Simulation summary

- fragmentation of cyclo[C(CH2CH3)(SiI2)CHCHCHCH] into ethylcyclopentadienyl and SiI2 (all species adsorbed) on the Ru/Si-terminated (110) plane of RuSi in its CsCl-type phase: optB88-vdW//rev-vdW-DF2 (remark: not checked against measurements) ΔE_rxn (species adsorbed separately) 0.31 eV
- amorphous TiO2 with 4.1 OH/nm², reaction MoO2Cl2 → MoO2Cl* + Cl*, surface cell area 1.46 nm²: rev-vdW-DF2//r2SCAN+rVV10 (remark: not checked against measurements; one patch of a glass that a learned potential made) energy of the adsorbed products relative to the separated reactants -0.74 eV
- the reaction WO(CH3)F3* → WOF3* + CH3* on W(110): optB88-vdW//rev-vdW-DF2 (remark: this method puts whole depositions too far uphill) ΔE_rxn (species adsorbed separately) -1.02 eV
- the reaction Al(hfac)(CH3)* → Al(hfac)* + CH3* on Rh(111), hfac: hexafluoroacetylacetonate: optB88-vdW//rev-vdW-DF2 (remark: this method puts whole depositions too far uphill) ΔE_rxn (species adsorbed separately) 0.61 eV